First-principles data

[DFT-HSE06] monoclinic hafnium(IV) oxide, V_O–Sn_Hf center: metastable (2+/+) CTL above the VBM = 3.30 eV, metastable (2+/+) CTL below the CBM = 2.39 eV, metastable (+/0) CTL above the VBM = 2.74 eV, metastable (+/0) CTL below the CBM = 2.95 eV